First-principles data

compound, symmetry, system, functional, remark, result
hexafluorobutadiene adsorbed on amorphous SiO2 with 4.1 OH per nm², -, "adsorbed as the whole molecule, 0.69 per square nanometre", HSE06-D3//r2SCAN+rVV10, "the same calculation in r2SCAN+rVV10 missed its lab check; one small patch, and a learned potential made the glass; the surface is metastable, as it has a lower form", "energy of adsorption, negative when adsorption is favorable -0.64 eV"
Ge–O scission by HF(aq) + H3O⁺(aq) in the Ge(OH)2F-OSiH3 cluster representing the oxide of SiGe, -, "1 M pre-complexed etchant, +3 explicit H2O, associative route", ωB97M-V/SMD//B3LYP-D4, this method missed its lab check, "overall free-energy barrier ΔG‡ (25 °C, largest climb from the reactants or any earlier minimum) 40.1 kJ mol⁻¹; decadic logarithm of the Eyring–Polanyi rate per bond in s⁻¹ at 25 °C with the pre-formed etchant complex at 1 mol dm⁻³ 5.8"
the gas-phase ligand exchange MoF5 + Al(CH3)3 → Mo(CH3)F4 + Al(CH3)2F, -, -, CCSD(T)//ωB97X-D3(BJ), not checked against measurements, enthalpy of reaction at 298 K -133.1 kJ mol⁻¹
"TiO2 (anatase, 8 f.u.) with Al on 1 of the Ti sites and F on 1 of the O sites", -, "lowest-energy configuration found, relaxed at zero stress, space group Cm, ideal anatase axes a ≤ b, single domain, clamped, 0 K", r2SCAN+rVV10 with PBEsol's Born charges and ε∞, this method missed its lab check, mean static relative permittivity 39.1; static dielectric tensor component ε_aa 48.0; static relative permittivity along the b axis 46.7; c-axis static κ 22.7
free pair of neutral beryllium and selenium atoms, -, "lowest potential curve found, separated-atom asymptote set to zero", scalar-relativistic Hartree-Fock, not checked against measurements, potential energy of interaction with the atoms 0.35 Å apart 816.6 eV; potential energy of interaction with the atoms 0.4 Å apart 598.4 eV; potential energy of interaction with the atoms 0.45 Å apart 438.9 eV; potential energy of interaction with the atoms 0.5 Å apart 323.2 eV; potential energy of interaction with the atoms 0.6 Å apart 182.4 eV; potential energy of interaction with the atoms 0.7 Å apart 109.8 eV
amorphous Ga-Zn oxide (Ga:Zn = 1:1), -, "Zn atom (neighbours O at 1.95, 2.00, 2.07 and 2.14 Å; nearest metal Ga at 2.98 Å; 4.01 Å from the defect) at an O vacancy (charge +1; the missing O was bonded to 2 Ga and 1 Zn; nearest metals Ga at 1.5 Å, Ga at 2.0 Å, Zn at 2.1 Å, Ga at 3.3 Å and Ga at 3.4 Å)", LAK on r2SCAN geometries, a learned potential made the glass; this form is never the stable one in HSE06, atomic s spin population ρ_s in the PAW sphere 0.002 electrons; p-orbital spin population in the atom's PAW sphere 0.002 electrons; n_d↑ − n_d↓ in the atom's PAW sphere 0.002 electrons
dissociation of adsorbed AlH2F into adsorbed AlHF and H on the Al/Ni-terminated NiAl(110) surface, -, -, RPBE//rev-vdW-DF2, -, activation energy from the adsorbed reactant 0.09 eV; transition-state energy relative to the gas-phase reactant -1.32 eV
W(110) (clean surface), -, "reaction AlCl3 → AlCl2* + Cl* at a full inhibitor layer of (dimethylamino)trimethylsilane (bound by SiMe3(NMe2) → SiC5H14N* + ½ H2; 2.0 per nm²), 1.48 nm² slab cell, gas phase at 10 Pa", transition-state theory on optB88-vdW//r2SCAN+rVV10, "not checked against measurements; from a constrained structure, not a true saddle; other bonds change too; the inhibitors move aside, over an unknown barrier; the top may be a constrained point on the way into the layer; with estimated vibrations", log10(k_rev/s⁻¹) at 250 °C 1.1
"breaking of the In-N bond in a cluster model of InN, In(OH)2(H2O)-NHIn(OH)2(H2O), on reaction with H3PO4 in the aqueous phase", -, "with 3 extra explicit water molecules and 1 M etchant, route where the new group first attaches to the metal", r2SCAN-D4/SMD//B3LYP-D4, "this method missed its lab check; includes the metal's uptake of water; the metal may hold too few waters; forms with a further bridge, which can be much lower, were left out", Gibbs energy ΔG of the post-reactive complex relative to the reactants at infinite separation (25 °C) -87.4 kJ mol⁻¹
amorphous In-Ga-Zn oxide (In:Ga:Zn = 1:2:1), -, "In atom (bonded to 6 O; 3.77 Å from the defect) at interstitial H (charge -1; as H on metal; nearest metals Zn at 1.6 Å, Ga at 1.8 Å, In at 3.1 Å, Ga at 3.2 Å and Ga at 3.2 Å)", HSE06 on r2SCAN geometries, "such values missed their lab check, which had only other elements; a learned potential made the glass; usually not the lowest form at this charge", C_Q (e²qQ/h) of ¹¹⁵In 102 MHz
the reaction Ta(NH3)Br3* → Ta(HBr)(NH2)Br2* on N-terminated ε-TaN(10-11), -, -, optB88-vdW//rev-vdW-DF2, this method puts whole depositions too far uphill, Δ_rE for separately adsorbed species 1.43 eV
Cl-terminated Si(001)-(2×1), -, "reaction H(g) + Cl* → HCl(g) (abstraction by a radical) at a surface Si atom, periodic surface cell, 2.36 nm²", HSE06-D3(BJ)//r2SCAN+rVV10 with a CCSD(T) cluster correction, not checked against measurements, adsorption energy before reaction (negative if bound) -0.01 eV; reaction energy from separated reactants to separated products -0.37 eV; reaction energy excluding product desorption (separated reactants to adsorbed products) -0.54 eV; product desorption energy 0.17 eV
α-As2Se3, -, "zinc in an interstitial position (Zn_i), chemical potentials referenced to the elemental phases", r2SCAN+rVV10 with HSE06 band edges, a lower state may be missing; not checked against measurements, formation energy with the Fermi level at midgap 0.34 eV; defect charge state q (E_F at midgap) 2 e
IrGe4, P3121, r2SCAN structure, DFT (PBEsol), -, "resistivity–mean free path product for transport along a, constant-λ approximation 54.6 ×10⁻¹⁶ Ω m²; product of bulk resistivity and electron mean free path for current along c, with constant mean free path 22.2 ×10⁻¹⁶ Ω m²; ρ×λ figure of merit (constant mean free path, from the isotropic average of the conductivity tensor) 36.8 ×10⁻¹⁶ Ω m²"
amorphous indium gallium zinc oxide with an atomic ratio of In:Ga:Zn = 3:1:1, -, "O atom (bonded to 2 In, 1 Ga and 1 Zn at 1.94 to 2.21 Å), undefected host, quenched structure no. 2", DFT (r2SCAN), such values missed their lab check; a learned potential made the glass, ¹⁷O quadrupole coupling constant (C_Q) 1.66 MHz; electric field gradient asymmetry parameter 0.88
elementary step MoF6* + Si* → MoF5* + SiF* on Mo(110), -, -, r2SCAN+rVV10//rev-vdW-DF2, "the same calculation in rev-vdW-DF2 missed its lab check; an adsorbed state has a lower form, perhaps behind a barrier; only an estimate, as no saddle converged; further bonds break past the saddle", ΔE‡ from the separately adsorbed reactants 0.62 eV
gas-phase reaction Ti(NMe2)3(OtBu) → Ti(NMe2)2(OtBu) + NMe2, -, -, a collision-limit estimate on ωB97M(2)//PBE0-D3(BJ), not checked against measurements, "maximum possible log10 k∞ at 200 °C, k∞ in s⁻¹ -16.5; maximum possible log10 k∞ at 300 °C, k∞ in s⁻¹ -10.1; maximum possible log10 k∞ at 400 °C, k∞ in s⁻¹ -5.6"
O2 as a molecular interstitial in an amorphous Ga2O3 matrix, -, "charge -1, as a superoxide ion, with O bonded to no metal, and O bonded to Ga at 1.93 Å", DFT (r2SCAN), a learned potential made the glass, O–O bond length 1.322 angstrom; highest harmonic LVM wavenumber of the defect in a rigid host 1190 cm-1; mean QTAIM charge of those O atoms -0.38 e
gaseous RuOF, -, name: fluorooxoruthenium, ωB97X-D3(BJ), a ground state's spin is unsure, net atomic charge of ruthenium in the Hirshfeld scheme 0.53 e; net atomic charge of oxygen in the Hirshfeld scheme -0.24 e; net atomic charge of fluorine in the Hirshfeld scheme -0.29 e; integrated spin density on the Ru atom (Hirshfeld partitioning) 0.86; integrated spin density on the O atom (Hirshfeld partitioning) 0.13; integrated spin density on the F atom (Hirshfeld partitioning) 0.01
clean (0001) surface of hexagonal La2O3, -, "N atom (in C2H6N; bonded to 2 C, and to 2 La of the surface) of the adsorbed product of the step Hf(NMe2)4 → Hf(NMe2)3* + NMe2*, adsorbate coverage of 0.83 per nm²", r2SCAN ΔSCF on r2SCAN+rVV10 geometries, "not checked against measurements; the product may have lower forms; a little less sure, as it converged slowly", ΔE_B(N 1s) vs. N bonded to 2 C and 1 Hf in Hf(NMe2)4(g) -1.07 eV; electronic relaxation contribution to the nitrogen 1s core-electron binding energy shift relative to N bound to 2 C and Hf in gas-phase Hf[N(CH3)2]4 -1.08 eV
gas-phase reaction Ga(nacnac) → Ga + nacnac, -, "nacnac: N,N'-dimethyl-2,4-pentanediiminato", PBE0-D3(BJ), not checked against measurements, DH_298 (bond dissociation enthalpy) 384.9 kJ mol⁻¹; entropy change of the reaction at 298 K and 1 bar 165 J/(mol K)
Pt2CdZn, "P4/mmm, no. 123", -, PBEsol + Boltzmann transport, the same calculation in r2SCAN missed its lab check, phonon-limited electrical resistivity along a at 673 K 8.60 μΩ-cm; phonon-limited electrical resistivity along c at 673 K 5.86 μΩ-cm; orientationally averaged phonon-limited resistivity at 673 K 7.44 μΩ-cm
wurtzite GaN, P63mc, "Ge on Ga's site, charge +1, no free-carrier scattering, 1e20 defects/cm³", HSE06 (partly with r2SCAN force constants) + T-matrix and Boltzmann transport, the same calculation in r2SCAN missed its lab check on dopants that give free carriers; the defect's scattering is probably a little low, defect contribution to the mean phonon scattering rate at 1 THz 0.0030 ns⁻¹; defect contribution to the mean phonon scattering rate at 1.5 THz 0.016 ns⁻¹; defect contribution to the mean phonon scattering rate at 2 THz 0.054 ns⁻¹; defect contribution to the mean phonon scattering rate at 3 THz 0.33 ns⁻¹; defect contribution to the mean phonon scattering rate at 4 THz 1.6 ns⁻¹; defect contribution to the mean phonon scattering rate at 6 THz 9.3 ns⁻¹
amorphous InGaZnO4 surface with an OH density of 6.9 nm⁻², -, "reaction O-H* + HfCl4 → O-HfCl3* + HCl, simulation cell cross-section 1.16 nm²", r2SCAN+rVV10, not checked against measurements; one patch of a glass that a learned potential made; the slab has a lower form, "ΔE, separated reactants → adsorbed products -1.93 eV; reaction energy from the separated reactants to the separated products -1.44 eV; by-product desorption energy 0.49 eV"